Computed values

When monoclinic B6P5Sb [Cm] is calculated with PET-OMAD-S (machine-learned potential) (remark: without LO-TO splitting), the top optical phonon is 819 cm-1.